Simulation summary

compound; symmetry; case; method; remark; result
CH2C on Ir(111) with 3.9 preadsorbed N atoms per nm²; -; supercell area of 1.03 nm²; r²SCAN+rVV10//rev-vdW-DF2; the same calculation in rev-vdW-DF2 missed its lab check on clean surfaces; "formation energy referenced to gas-phase CH4 and H2 1.85 eV; adsorption energy relative to that on the clean surface (positive = destabilized) 0.43 eV"
reaction Al(Cp)* → Al* + (Cp)* on Al/Ru-terminated RuAl(110); -; -; harmonic transition-state theory on optB88-vdW//rev-vdW-DF2; the same calculation in rev-vdW-DF2 missed its lab check on barriers; "log10 of the reverse rate coefficient in s⁻¹ per surface site at 300 °C, for unit coverages of the reacting species 8.2; log₁₀ of the surface reaction probability per collision from the gas phase at 300 °C 0.0"
the gas-phase oxygen transfer CuI + N2O → CuOI + N2; -; -; ωB97X-D3(BJ); -; "relative entropy of the step-2-of-2 transition state with respect to the separated reactants at 298 K and 1 bar, triplet pathway -108.2 J/(mol K); zero-point part of the transition-state enthalpy, triplet route, step 2 of 2, relative to infinitely separated reactants -9.9 kJ mol⁻¹"
w-Al0.67Sc0.33N(0001) capacitor (Pt(111) electrodes, shorted, V = 0); -; 8 cation planes thick, ordered alloy with zigzag chains of the rarer cation, fcc Pt strained to fit the film, abrupt single-domain model, polarized from bottom to top, with one added H atom in the layer of cation plane 5 from the bottom, one per 55 Å², neutral cell; PBEsol on r²SCAN+rVV10 geometries; not checked against measurements; added-H formation energy with H2 at 0 K as reference, no corrections 0.41 eV
clean InAs(001) β2(2×4); -; "reaction AsH3(g) → AsH2* + H* (dissociative adsorption; AsH2 goes to the In atom and H to the As atom) at a threefold atom at the trench's edge and the dimer atom that it bears (bare In and bare As), 2.96 nm² supercell"; r²SCAN+rVV10; not checked against measurements; "E_ads before reaction (negative = bound) -0.57 eV; energy of reaction, from isolated reactants to product -0.85 eV"
amorphous In-Ga-Zn oxide (In:Ga:Zn = 3:2:1); -; "O atom (bonded to 2 In and 1 Ga; 2.84 Å from the defect) at an O vacancy holding two H (charge 0; as two H on metals; the missing O was bonded to 2 In and 1 Ga; nearest metals Ga at 2.0 Å, In at 2.0 Å, In at 2.2 Å, Ga at 3.2 Å and Ga at 3.4 Å)"; r²SCAN; "not checked against measurements; a learned potential made the glass; with the core hole its sign may differ"; "initial-state chemical shift of the O 1s binding energy from its mean in the defect-free film -0.48 eV; O 1s binding energy shift in the initial-state approximation, relative to the same atom without the defect -0.33 eV"
amorphous indium gallium zinc oxide with an atomic ratio of In:Ga:Zn = 2:1:2; -; "In atom (bonded to 5 O; 3.22 Å from the defect) at interstitial H (charge +1; as a hydroxyl; nearest metals In at 2.6 Å, In at 2.7 Å, Ga at 2.7 Å, In at 2.8 Å and In at 3.0 Å)"; r²SCAN; "such values missed their lab check, which had only other elements; a learned potential made the glass"; "C_Q (e²qQ/h) of ¹¹⁵In -239 MHz; quadrupolar asymmetry 0.62"
amorphous indium zinc oxide with an atomic In:Zn ratio of 5:1; -; "O vacancy with one H 2.5 Å away (charge 0; as H on metal; the missing O was bonded to 3 In and 1 Zn; the metals nearest to the vacant site are In at 2.0 Å, In at 2.4 Å, In at 2.5 Å, In at 2.5 Å and Zn at 3.7 Å)"; r²SCAN; "not checked against measurements; a learned potential made the glass; it may ionize in a larger cell; this form is never the stable one in HSE06"; "RMS field spread σB of the whole In, Ga and H EPR hyperfine pattern about its center of gravity 350.5 mT; residual In, Ga and H hyperfine-induced ESR width without the dominant nucleus (SD of the full spectrum about its centre) 18.1 mT; spin participation ratio (as a fraction of a cell of about 170 atoms) 0.040"
hydroxylated m-ZrO2(-111) at a bridging OH coverage of 4.5 nm⁻²; -; "F atom (bonded to Hf, and to Zr of the surface; one of 2 alike) of intact adsorbed HfF4, coverage = 0.75/nm2"; HSE06 ΔSCF on r²SCAN+rVV10 geometries; "not checked against measurements; a bond of the surface opens"; F 1s binding energy shift relative to F bonded to Hf in gas-phase HfF4 -2.45 eV
polar o-HfO2 with 6.25% of the cations replaced by Y and 1.56% of the O sites left vacant as compensation; -; polar-phase (111) in-plane lattice, ε∥ = -2%, this phase in its lowest-energy epitaxial orientation, single quasirandom Hf30Y2O63 supercell; HSE06 on r²SCAN+rVV10 geometries; not checked against measurements; energy relative to the polar orthorhombic Pca2_1 film -0.9 meV per formula unit
adsorbed Ni monomer on the clean (0001) surface of beta-Si3N4; -; -; PBEsol; "the same calculation in r2SCAN+rVV10 missed its lab check on barriers; functionals disagree on its spin; the surface is metastable, as it has a lower form"; minimum activation energy for surface diffusion by hopping 1.774 eV
amorphous AlF3; -; reaction Al* + TMEDA(g) → Al(TMEDA)* (TMEDA = tetramethylethylenediamine) at a top Al atom (originally bonded to 5 F), 1.39 nm² cell; HSE06-D3(BJ)//r²SCAN+rVV10; "not checked against measurements; a state may be metastable; one site of one small amorphous model"; energy change on ligand uptake -1.97 eV
hafnium oxide; -; primary Hf recoil, m-phase baddeleyite, axes a < b < c, monoclinic angle 99°, bound to 7 O, 192-atom cell, 0 K, struck atom sent about 3° off [001], 31° away from pointing at a bonded neighbour, impact parameter 1.1 Å relative to the O atom 1.8 Å in front, one simulation at a recoil energy of 39.1 eV; r²SCAN molecular dynamics; -; "instantaneous KE of the primary recoil (t = 8.18 fs) 35.52 eV; instantaneous KE of the primary recoil (t = 13.46 fs) 29.93 eV; instantaneous KE of the primary recoil (t = 18.91 fs) 24.96 eV; instantaneous KE of the primary recoil (t = 27.51 fs) 20.61 eV; instantaneous KE of the primary recoil (t = 40.96 fs) 17.40 eV; instantaneous KE of the primary recoil (t = 61.93 fs) 10.67 eV"
4H-silicon carbide; -; Sc-Be pair (Sc_Si–Be_Si), 4H polytype, charge 0, spin 1/2, on the quasi-cubic site of Si and the quasi-cubic site of Si, about C1 symmetry, nucleus: C with 1 C at 1.50 Å, 2 Si at 1.90 to 1.91 Å and 1 Be at 1.91 Å, with the most spin; r²SCAN on HSE06 geometries; -; net spin within the atom's Voronoi cell 0.244 electrons
single B atom adsorbed on Rh(110); -; -; transition-state theory on PBEsol; the same calculation in r2SCAN+rVV10 missed its lab check on barriers; "hop frequency per pathway in the easiest direction at 25 °C 3.4e+06 s⁻¹; hop frequency per pathway in the easiest direction at 100 °C 6.9e+07 s⁻¹; hop frequency per pathway in the easiest direction at 250 °C 2.2e+09 s⁻¹; hop frequency per pathway in the easiest direction at 400 °C 1.5e+10 s⁻¹"
palladium monosilicide; Pnma, no. 62; freestanding [001]-oriented nanowire, 0.93 nm in diameter,, wire stoichiometry Pd14Si14, 28-atom 1D unit cell, axial current, 300 K, resolved by projection on spheres around the atoms; r²SCAN; partly reconstructed from the ideal cut; fraction of the ballistic conductance carried by undercoordinated atoms 81.0 %
gas-phase dissociative electron attachment e⁻ + ZrCl3(hmds) → ZrCl2(hmds) + Cl⁻; -; hmds: bis(trimethylsilyl)amido; B2GP-PLYP-D3(BJ)//ωB97X-D3(BJ); not checked against measurements; thermodynamic threshold energy at 0 K 1.55 eV
reconstruction of the F-bearing fluorinated (10-10) face of hexagonal wurtzite ZnO, with 4.5 O removed per nm² and 2 F put in place of each; -; reaction O(surface) + 2 HF(g) → 2 F(surface) + H2O(g), 1.34 nm² supercell; r²SCAN+rVV10; "not checked against measurements; a rebuilt layer, which a real surface needn't reach"; mean energy of reaction for building up this coverage from zero -1.30 eV
α-quartz SiO2; P3221; C on O's site next to interstitial Cu, net spin 2 μB at charge +1 and 1 μB at charge 0; DD-r²SCAN; the spin is unsure; "(1+/0) donor level above the valence band 5.01 eV; donor ionization energy (1+/0) 5.57 eV"
niobium cluster (n = 6) on a bare theta-phase TaN(0001) substrate with an tantalum-terminated surface; -; most favorable adsorption geometry found, cluster unreacted with the surface; PBEsol; "the same calculation in r2SCAN+rVV10 missed its lab check; a larger cell may hold a lower, longer shape"; "island binding energy per atom with respect to well-separated adatoms (> 0 if bound) 0.75 eV; energy to remove one atom from the cluster as an isolated adatom 0.94 eV; energy per atom relative to the bulk metal 0.35 eV; energy required to break up into separate 4- and 2-atom clusters on the surface 0.56 eV; energy required to break up into separate 3- and 3-atom clusters on the surface 0.88 eV"
Zn0.67Mg0.33O (wurtzite), La content 4.17% of cation sites, compensating cation vacancies 2.08% of cation sites; -; σ = 0, monodomain, single SQS configuration, Zn29Mg16La2O48; HSE06; not checked against measurements; "elastic stiffness constant C11 185 GPa; elastic stiffness constant C12 102 GPa; elastic stiffness constant C13 89 GPa; elastic stiffness constant C33 170 GPa; elastic stiffness constant C44 44 GPa"
Si on C's site near the interface of Al2O3 on 4H-SiC(0001); -; 0.5 Å into the 4H-SiC from interface 2, the C face, (000-1), of 4H-SiC against Al2O3, at a site bonded to 1 O + 3 Si; r²SCAN; "one site in one model; not converged with the cell's size; the same calculation in HSE06 missed its lab check"; effective electron correlation energy, U_eff, of the defect in charge state +1 0.39 eV
H2* → 2 H* on ethylbenzene-precovered Ru(10-15) (2.4 PhEt nm⁻²); -; 1.69 nm² cell, PhEt: ethylbenzene; harmonic transition-state theory on RPBE//rev-vdW-DF2; "an adsorbed state may be short-lived; it may split as it lands; getting through the layer probably has a higher barrier; no saddle, as the path falls straight to the products"; "log10(k1/s⁻¹), forward step, T = 200 °C 13.0; log10(k1/s⁻¹), forward step, T = 300 °C 12.9; log10(k1/s⁻¹), forward step, T = 400 °C 12.6"
aluminum nitride; P63mc, no. 186; ordered Si-for-N substitution (1 per 8 N sites), B4 parent lattice, cell formula Al8N7Si, cell symmetry P3m1, total charge 0, tensile axis [0001], uniaxial stress conditions; PBEsol; may be of another magnetic state; true stress at 10.9% elongation 24.8 GPa
the aqueous cleavage of the Sn-O bond of Sn(OH)3-OSn(OH)3 (a cluster model of SnO2) by F⁻; -; 6 further explicit waters, etchant at 1 mol/L, a path on which the metal first binds the new group; r²SCAN-D4/SMD//B3LYP-D4; "this method missed its lab check; no saddle was found, so a constrained structure stands in for it; includes the metal's uptake of water; the metal may hold too few waters; forms with a further bridge, which can be much lower, were left out"; ΔG of TS2 vs. separated reactants (Sn–O cleavage, 25 °C) -107.1 kJ mol⁻¹
amorphous In-Ga-Zn oxide (In:Ga:Zn = 1:3:6); -; "O atom (bonded to 2 In and 2 Zn; 3.06 Å from the defect) at interstitial H (charge -1; as a hydroxyl; nearest metals Ga at 2.5 Å, Zn at 2.5 Å, In at 3.0 Å, In at 3.0 Å and Ga at 3.0 Å)"; r²SCAN; "such values missed their lab check; a learned potential made the glass; it may ionize in a larger cell; metals trap two of the electrons, and in HSE06 such forms are almost never as stable as charge +1"; "oxygen-17 quadrupolar coupling C_Q -2.98 MHz; quadrupolar asymmetry 0.64"
hexagonal lanthanum oxide; P-3m1, no. 164; vacancy-Hf pair (V_La–Hf_La), charge +1, spin 1/2, about C1 symmetry, nucleus: Hf with 6 O at 2.09 to 2.17 Å, part of the defect, 3.99 Å from the atom with the most spin; DD-PBE0 on HSE06 geometries; "a lower, rearranged state exists; the isotropic part lacks core polarization"; "isotropic component of the ¹⁷⁷Hf hyperfine tensor -0.34 MHz; dipolar ¹⁷⁷Hf hyperfine coupling constant T (A∥ = a_iso + 2T) 0.03 MHz"
a-InGaZnO4 at a low density of 5.24 g/cm³; -; O atom (neighbours Ga at 1.87 Å (which has 4 O), Ga at 1.88 Å (5 O), In at 2.22 Å (6 O), Zn at 2.37 Å (4 O)), defect-free, melt-quenched sample 6, broadened by 1 eV, energy scale aligned to the experimental peak of ZnO; r²SCAN with half a core hole; "not checked against measurements; a learned potential made the glass"; "X-ray absorption cross-section σ at O K-edge peak 1 of 2 1.03 Mb; σ_abs at O K-edge peak 2 of 2 1.35 Mb"
Sn atom inserted into amorphous SiOCN containing 11% H; -; charge state +1, EF at midgap, averaged over the lowest-energy site of each cell; r²SCAN+rVV10 on r²SCAN geometries; "not checked against measurements; the glass is a bond-switching model"; "insertion energy relative to bulk Sn 2.10 eV; insertion energy relative to an isolated Sn atom -1.28 eV"
2H-CdS (P6₃mc) doped with Ga at 6.25% of the Cd sites (1.2×10²¹ Ga per cm³); -; ordered neutral dopants, r2SCAN+rVV10 lattice parameters of the pristine host, spin-orbit coupling neglected; HSE06 on r²SCAN geometries; not checked against measurements; "Fermi energy referenced to the CBM (RBA, dopant-free host, same electron density) 1.377 eV; g(EF) of the undoped host in the rigid-band model at equal electron concentration 2.2e+21 per eV per cm³"
amorphous In-Ga-Zn oxide (In:Ga:Zn = 2:1:3); -; "O atom (bonded to 4 In; 2.80 Å from the defect) at interstitial H (charge +1; as a hydroxyl; nearest metals Zn at 2.4 Å, In at 2.7 Å, In at 2.7 Å, Zn at 2.9 Å and Zn at 3.0 Å)"; LAK on r²SCAN geometries; "such values missed their lab check; a learned potential made the glass; the sign means little, as η is near 1"; oxygen-17 quadrupolar coupling C_Q -3.19 MHz
interstitial H near the interface of amorphous Al2O3 on SnO(001); -; 0.4 Å into the amorphous Al2O3 from interface 1, bonded to 1 O at charge +1, bonded to 1 Sn at charge -1, Fermi level at the VBM of SnO, against H2 molecules; HSE06+D3(BJ); "one site in one model; not checked against measurements"; E^f (q = +1) -0.30 eV